Computed values

1. (100)-oriented MgO with a clean surface, ligand transfer O* + COCl2 → O-COCl* + Cl*, which hands Cl to a top Mg atom (originally bonded to 5 O), 1.41 nm² cell: r2SCAN+rVV10 length of the new Cl-Mg bond in the product 2.36 Å, length of the new C-O bond in the product 1.32 Å